DFT results

Q: What does PBEsol give for O4SiSn (Cmmm, No. 65) (-0.5% (001) biaxial strain)?
A: The longest distance from Si to its first shell of neighbours is 1.870 Å and the strain normal to the (001) plane is 0.348 %.

Q: What does MEAM (force field) give for L12 NiPt3 (-2.4% (110) biaxial strain)?
A: The energy relative to the unstrained cell is 17.46 meV/atom and the mean in-plane stress, positive in tension is -8.248 GPa.

Q: What does LDA give for Br2Cr (P-1, No. 2) (+0.5% (001) biaxial strain)?
A: The largest spin moment on one atom is 4.016 μB.

Q: What does PBEsol give for Al2As2Sc2TaV (Pm, No. 6) (under an applied pressure of 3 GPa)?
A: The volume is 16.3 Å³/atom.

Q: What does MACE-MPA-0 (machine-learned potential) give for GePt4Si (P-6m2, No. 187)?
A: The formation energy is -0.35 eV/atom.

Q: What does MACE-MPA-0 (machine-learned potential) give for AlAuCoRu (Pmmm, No. 47) (under an applied pressure of 9 GPa)?
A: The volume is 13.4 Å³/atom.

Task: estimate the PBE+D3(BJ) result for CdI2-type HfS2.
Answer: volume 21.5 Å³/atom

Task: estimate the PBEsol result for CaGa2 (P6_3/mmc, No. 194).
Answer: density of states within about 0.2 eV of the Fermi level 0.126 states/eV per atom

Q: What does PET-OMAD-S (machine-learned potential) give for Cs2YAgCl6 (Fm-3m) (-2% biaxial strain in the (001) plane)?
A: The volume is 28.9 Å³/atom.

Task: estimate the CHGNet 0.3.0 (machine-learned potential) result for AlBP2 (Pm) (+1% uniaxial strain along [001], other dimensions held).
Answer: energy relative to the unstrained cell 0.877 meV/atom and uniaxial stress, positive in tension 1.701 GPa

Q: What does Tersoff (force field) give for SiGe (Cm) (+0.8% biaxial strain in the (010) plane)?
A: The volume is 21.5 Å³/atom.

Task: estimate the PBEsol result for HfK2O4Pb (P-3m1, No. 164).
Answer: volume 18.4 Å³/atom

Task: estimate the GFN1-xTB (tight binding) result for an isolated sheet of Mo2SSe3 (uniaxial strain of +4% parallel to the shortest primitive vector).
Answer: lowest optical phonon at the zone centre (negative if imaginary) 85.73 cm⁻¹

Task: estimate the PBEsol result for HgS2Sn (P4/mmm, No. 123).
Answer: formation energy -0.28 eV/atom

Q: What does r2SCAN give for sulvanite-type Cu3TaSe4 (P-43m) (+0.8% uniaxial strain along [111])?
A: The lowest optical phonon at the zone centre (negative if imaginary) is 74.73 cm⁻¹, the mean electronic relative permittivity is 6.550, the long-wavelength refractive index (mean over directions) is 2.559 and the birefringence (extraordinary less ordinary index) is 0.008.

Q: What does PBE give for MgSe2Zn (R3m, No. 160) (ε_[0001] = +3%, uniaxial)?
A: The volume is 25.6 Å³/atom.

Q: What does PBEsol give for FeMn2Ni (P4/mmm, No. 123) (-1.5% (100) biaxial strain)?
A: The volume is 11.1 Å³/atom.

Q: What does PBE give for ZrTiN2 (P-3m1)?
A: The density is 6.162 g/cm³, the mean distance to the nearest neighbour is 2.210 Å, the lattice constant a is 3.082 Å, the lattice constant c is 5.474 Å and the mean distance from the Ti site to its 6 nearest neighbours is 2.173 Å.

Q: What does PET-MAD-S 1.6 (machine-learned potential) give for As3CMo2Ru2 (P3m1, No. 156)?
A: The formation energy is 0.11 eV/atom.

Q: What does PBEsol give for hexagonal B2Ta?
A: The density of states within about 0.2 eV of the Fermi level is 0.325 states/eV per atom and the mean Fermi velocity is 8.909 10⁵ m/s.

Task: estimate the PBE+U result for Ge2Mn2O8Sr (P1, No. 1).
Answer: lattice constant a 5.222 Å, lattice constant b 5.279 Å and lattice constant c 7.955 Å

Q: What does PET-MAD-S 1.6 (machine-learned potential) give for Bi2Se (P-3m1, No. 164) (+3% (10-10) biaxial strain)?
A: The volume is 32.9 Å³/atom.

Q: What does PBE give for FeMnPt2 (Pmmm, No. 47) (ε_[010] = +0.8%, uniaxial)?
A: The longest distance from Fe to its first shell of neighbours is 2.769 Å and the mean transverse strain is -0.301 %.

Task: estimate the PBEsol result for Au2SiPSb (Amm2).
Answer: calculated band gap 0.00 eV

Q: What does LDA give for B2 RuTa (remark: doubtful)?
A: The mean Fermi velocity is 3.256 10⁵ m/s.

Task: estimate the PET-OMat-S (machine-learned potential) result for YMnSi (P4/nmm) (remark: without LO-TO splitting).
Answer: highest zone-center phonon 345 cm-1

Task: estimate the PBE result for orthorhombic BaI2 (Pnma) (+2.25% uniaxial strain along [100], other dimensions held).
Answer: lowest optical phonon at the zone centre (negative if imaginary) 13.37 cm⁻¹ and mean electronic relative permittivity 4.137

Experiment gives DyH3O3 (P63/m) a density of 5780 kg/m³, or 5.78 g/cm³ (hexagonal) and a = 6.286, c = 3.577 Å.
Q: What does PBE give for hexagonal DyH3O3?
A: The density is 5.649 g/cm³, the mean distance to the nearest neighbour is 1.182 Å, the lattice constant a is 6.385 Å, the lattice constant c is 3.555 Å and the mean distance from the Dy site to its 15 nearest neighbours is 2.583 Å.

Q: What does PET-MAD-S 1.6 (machine-learned potential) give for CaMoO6Ti (P312, No. 149) (ε_[0001] = -2%, uniaxial)?
A: The energy relative to the unstrained cell is 1.400 meV/atom and the uniaxial stress, positive in tension is -1.815 GPa.

Q: What does r2SCAN+rVV10 give for ZrSi3C2Ge2 (Cmm2) (at 5 GPa)?
A: The calculated band gap is 0.00 eV.

Task: estimate the PET-MAD-S 1.6 (machine-learned potential) result for CaHgH3 (R3c).
Answer: volume 14.0 Å³/atom

Task: estimate the HSE06@PBE result for an isolated sheet of CdI2 (biaxial strain ε∥ = -1%).
Answer: ionization potential 6.86 eV